- gas-phase dissociative electron attachment e⁻ + GaCl(NMe2) → GaCl⁻ + NMe2: B2GP-PLYP-D3(BJ)//ωB97X-D3(BJ) (remark: not checked against measurements) minimum energy thermochemically required for the reaction at 0 K 0.75 eV
- Si(100)-(2×1), with one NH2 and one H on each dimer, and every NH2 on the same side of the row, surface Si atom (bonded to N and 2 Si, and to O of the adsorbate; 1.5 Å below the adsorbate-free surface's top heavy atom) beside reacted acetic acid (inserted into a surface Si-Si bond), coverage 0.85 per nm²: PBEsol ΔSCF on r2SCAN+rVV10 geometries (remark: other products may be lower) binding energy Eb of the silicon 2p3/2 level with respect to the vacuum level of the surface without adsorbates (calibrated to one measured line) 104.64 eV, EB(Si 2p3/2) − EB(substrate Si 2p3/2) 1.25 eV